Computed values

* a single Mo adatom on monolayer WSe2, unreacted with the surface: DFT (PBEsol) (remark: the same calculation in r2SCAN+rVV10 missed its lab check) adsorption energy relative to the isolated gas-phase atom (positive = exothermic) 0.96 eV
* aqueous SiH$_3$-H + F⁻ reaction (Si–H scission), 3 further explicit waters, etchant at 1 mol/L, associative path: PBE0-D3(BJ)/SMD//B3LYP-D4 (remark: this method missed its lab check; the change with temperature is unreliable) log10 of the Eyring rate constant per bond (s⁻¹) at 80 °C and 1 M etchant -3.2
* reaction Mo(N(CH3)2)(NH)* → Mo(N(CH3)2)N* + H* on Mo/N-terminated β-Mo2N(001): RPBE//rev-vdW-DF2 (remark: this method puts whole depositions too far uphill) reaction energy at infinite separation of the adsorbed species 0.18 eV
* gold interstitial in amorphous Ti$_{42}$C$_{17}$N$_{41}$, relaxed from the largest voids, mean over sites: r2SCAN meta-GGA (remark: not checked against measurements; a learned potential made the glass) formation energy in the Au-rich limit (bulk Au reference) 1.36 eV
* amorphous In-Ga-Zn-O (In:Ga:Zn = 2:1:2), In atom (bonded to 5 O at 2.05 to 2.27 Å), defect-free, quenched sample 4: LAK on r2SCAN geometries (remark: such values missed their lab check, which had only other elements; a learned potential made the glass) quadrupole coupling constant C_Q of ¹¹⁵In 248 MHz
* 2H-WS2 [P63/mmc], interstitial F: r2SCAN+rVV10 with HSE06 band edges + a hydrogenic model with r2SCAN's band mass (remark: a lower state may be missing) (0/−1) defect level above the top of the valence band 0.09 eV, (0/−1) defect level below the bottom of the conduction band 1.49 eV
* palladium bismuth sulfide (Pd$_3$Bi$_2$S$_2$) [C2/m, No. 12], r2SCAN structure, axes c < b < a: r2SCAN + SOC + Boltzmann transport with a constant mean free path (remark: the same calculation in r2SCAN missed its lab check; so anisotropic that a polycrystal's value can lie far from the mean) ordinary Hall effect (OHE) coefficient averaged over orientations at 295 K (weak field, negative for electrons) -2.04 ×10⁻¹⁰ m³/C
* aluminum phosphide (AlP) [F$\bar{4}$3m, No. 216], perfect 60° dislocation, Burgers vector 1/2⟨110⟩, line along ⟨110⟩, glide plane (111), core structure: glide set, with a 5/7 ring and a single period, dipole array with cores 19 Å apart: r2SCAN meta-GGA (remark: not checked against measurements) average dislocation energy per unit length for the aluminum and phosphorus cores, core and elastic terms included 1.146 eV/Å, pre-logarithmic factor of the dislocation elastic energy 0.482 eV/Å, excess volume per unit length, mean of the Al and P cores 0.2 Å³/Å
* Al$_{0.83}$Sc$_{0.17}$N (wurtzite), Y content 4.17% of cation sites, stress-free, one quasi-random Al38Sc8Y2N48 cell: r2SCAN+rVV10 static dielectric constant perpendicular to c at fixed strain 8.98, c-axis static dielectric constant, strain-clamped 11.25
* amorphous SiO2 with 4.1 OH per nm², HfCl4 adsorbed on a full inhibitor layer of butanoic acid (bound by nPrCOOH + OH* → C4H7O2* + H2O; 3.4 per nm²), less one molecule per cell,, 1.45 nm² cell, gas at 10 Pa: transition-state theory on HSE06-D3(BJ)//r2SCAN+rVV10 (remark: not checked against measurements; one patch of a glass that a learned potential made; the slab has a lower form; with estimated vibrations) log10(equilibrium coverage) of the molecularly adsorbed species at 250 °C, as a fraction of sites and with reactions neglected 0.0
* a-InZnO (In:Zn = 1:3), Zn atom (bonded to 4 O; 3.64 Å from the defect) at an O vacancy (charge 0; the missing O was bonded to 1 In and 3 Zn; nearest metals Zn at 1.4 Å, Zn at 1.8 Å, In at 2.0 Å, Zn at 2.5 Å and Zn at 3.1 Å): r2SCAN meta-GGA (remark: not checked against measurements; a learned potential made the glass; the structure isn't a minimum in HSE06; with the core hole its sign may differ) initial-state Zn 1s core-level shift (CLS) from the mean Zn binding energy in the defect-free film -0.10 eV, Zn 1s binding energy shift without final-state effects, relative to the same atom in the absence of the defect -0.10 eV
* substitutional N at the O site in low-density amorphous InGaZnO$_4$ (ρ = 5.53 g/cm³), at an O site originally bonded to Zn at 1.98 Å, In at 2.15 Å, In at 2.40 Å, In at 2.40 Å: HISS (remark: a learned potential made the glass; not checked against measurements, and a related check on crystals missed; a single hole may be bound too weakly; one site in one model) effective correlation energy U -0.58 eV